Computed values

| formula | space group | system | theory | remark | result |
|---|---|---|---|---|---|
| 4H-SiC | P63mc | interstitial Ir, net spin 0 μB at charge +3 and 1 μB at charge +2 | HSE | one charge is never the lowest (negative U); such values missed their lab check | relaxation energy (charge +3, from the geometry of charge +2) 0.52 eV; Huang Rhys factor (charge +3, from the geometry of charge +2) 9.2; effective phonon energy (charge +3, along the +3/+2 configuration coordinate) 50 meV; relaxation energy (charge +2, from the geometry of charge +3) 0.35 eV; Huang Rhys factor (charge +2, from the geometry of charge +3) 7.2; effective phonon energy (charge +2, along the +3/+2 configuration coordinate) 41 meV |
| α-cristobalite SiO2(101) surface with a single-silanol density of 4.9 nm⁻² | - | reaction O-H* + Si(OEt)4 → O-Si(OEt)3* + EtOH (first ligand exchange), 1.63 nm² cell | r²SCAN+rVV10 | - | Bader charge of the reacting H atom at the transition state 0.65 e; Bader charge of the reacting Si atom at the transition state 3.31 e |
| fluorinated bixbyite Y2O3(111), with 3.1 F per nm² | - | reaction Y* + 3 F* + SiCl4(g) → Y vacancy + YF2Cl(g) + SiFCl3(g) at a top Y atom (originally bonded to 3 O and 3 F), 1.94 nm² cell | RPBE//r²SCAN+rVV10 | r2SCAN+rVV10 missed its lab check on which materials etch | overall reaction energy per atom removed 5.68 eV |
| Ir(111) with its terrace covered by 3.9 F per nm² | - | etch step *IrF4 + *F → IrF5(g) (the Ir is an adatom, and takes F from the terrace), 1.02 nm² cell | transition-state theory on rev-vdW-DF2//r²SCAN+rVV10 | not checked against measurements; the products lie above the transition state | log10 of the rate constant of crossing the barrier in s⁻¹ (25 °C) 1.2; log10 of the rate constant of crossing the barrier in s⁻¹ (250 °C) 6.3; log10 of the rate constant of crossing the barrier in s⁻¹ (600 °C) 9.0 |
| gas-phase dissociative ionization e⁻ + GeH3Me → GeH2Me + H⁺ + 2 e⁻ | - | - | PBE0-D3(BJ)//ωB97X-D3(BJ) | not checked against measurements | thermochemical threshold energy at 0 K 17.10 eV |
| Cl_Si substitutional defect at the coincidence-site-lattice interface of Si-terminated CoSi2(111) with β-phase Si3N4(0001) | - | substituting on the most compressed Si site, one solute atom per 0.49 nm², matched at 4:1 surface cells, rotated by 0°, Si3N4 strained by -1.2% and -1.2% | r²SCAN | not checked against measurements; an idealized interface, with no sites tried inside the Si3N4 | segregation energy from a substitutional site in bulk CoSi2 (negative if bound) 0.27 eV |
| TiN(111), with a full layer of O in the places of the next N, and H on one O in three | - | bis(cyclopentadienyl)dimethylhafnium adsorbed, 0.93 nm² cell | r²SCAN+rVV10 | - | change in the cell's dipole moment on adsorption (positive if its positive end points outward) 0.01 e Å; change in work function on adsorption -0.02 eV; zero-point correction to the adsorption energy 0.05 eV; harmonic entropy of adsorption (250 °C, 1 bar) -196 J/(mol K) |
| Mo-site Zn at the symmetric tilt grain boundary with (112) boundary plane and [1-10] tilt axis in C11b MoSi2 | - | most stable site, one solute atom per 0.82 nm² | r²SCAN | - | shortest Zn-Si distance from the solute 2.53 Å; shortest Zn-Mo distance from the solute 3.02 Å; Voronoi volume of the Zn solute 16.6 Å³ |
| amorphous 1:1:2 indium-gallium-zinc oxide | - | O atom (neighbours Ga at 1.82 Å (which has 4 O), Ga at 1.86 Å (4 O), Zn at 2.03 Å (4 O)), defect-free, quenched sample 5 | r²SCAN ΔSCF | not checked against measurements; a learned potential made the glass | core-level O 1s binding-energy shift (relative to its element's mean in the defect-free film) 0.72 eV |
| monoclinic HfO2 | - | W_Hf center, net spin 2 μB at charge -2 and 1 μB at charge -3, in a metastable form at charge -2 | DD-r²SCAN | one charge is never the lowest (negative U); the same atoms are lower as another defect; one vibration describes it poorly; such values missed their lab check | Huang Rhys factor (charge -2, from the geometry of charge -3) 47; effective phonon energy (charge -2, along the -2/-3 configuration coordinate) 25 meV; effective phonon energy (charge -3, along the -2/-3 configuration coordinate) 30 meV |
| the reaction CoCp2* → Co(cyclo[CCHCHCHCH])(Cp)* + H* on Co/Si-terminated CoSi(100) precovered with 20.5 Co per nm² | - | 1.56 nm² cell | RPBE//rev-vdW-DF2 | may include the slab's own magnetism; it may split as it lands | activation barrier from the adsorbed reactant 1.09 eV |
| reaction in water in which HF, acting with acetic acid, cleaves the Si–O bond of a Si(OH)3-OSiH3 cluster used to model SiO2 | - | 3 further explicit waters, etchant at 1 mol/L, its parts already together, associative path | LC-ωPBE-D3(BJ)/SMD//B3LYP-D4 | this method missed its lab check; the change with temperature is unreliable | log10 of the Eyring rate per bond in s⁻¹ (80 °C, 1 mol/L of preassociated etchant) 3.9 |
| atomic O adsorbed on Rh(111) precovered with 1.3 acac per nm² | - | 1.57 nm² cell, acac: acetylacetonate | optB88-vdW//rev-vdW-DF2 | the same calculation in rev-vdW-DF2 missed its lab check on clean surfaces; the clean surface's cell may differ in width | change in adsorption energy from the clean surface (positive if weaker) -0.01 eV |
| H-passivated Si(001)-2×1, except at the reaction site, with a single Sb atom in the closest non-bonded top-layer site of the same type | - | reaction SiH2Cl2(g) → SiH2Cl* + Cl* (dissociative adsorption) at the two atoms of one dimer (bare Si and bare Si), no H on Sb, 2.36 nm² cell | transition-state theory on RPBE//r²SCAN+rVV10 | r2SCAN+rVV10 missed its lab check on barriers | log10 of the rate of crossing the barrier in s⁻¹ (from the gas at 1 Torr, per free site, 400 °C) -0.9; log10 of the rate of crossing the barrier in s⁻¹ (from the gas at 1 Torr, per free site, 600 °C) -0.4; log10 of the rate of crossing the barrier in s⁻¹ (from the gas at 1 Torr, per free site, 800 °C) 0.0; log10 of the rate of crossing the barrier in s⁻¹ (from the gas at 1 Torr, per free site, 1000 °C) 0.3 |
| α-Al2O3 | R-3c | interstitial C, net spin 0 μB at charge 0 and 1 μB at charge -1 | DD-r²SCAN | a lower electronic state was found | mass-weighted displacement ΔQ between the charge states (0/-1) 2.07 amu^½ Å; largest displacement of an atom between the charge states (0/-1) 0.25 Å |
| tetragonal (P42/nmc) HfO2 with Y on 6.25% of the cation sites and Nb on 6.25% of the cation sites | - | clamped to the polar phase's (001) plane at -2% biaxial strain, in its own lowest orientation, one quasi-random Hf28Y2Nb2O64 cell | r²SCAN+rVV10 | the tetragonal cell is distorted, and is tetragonal only on average | effective coordination number of O 3.2; mean bond length of O 2.112 Å |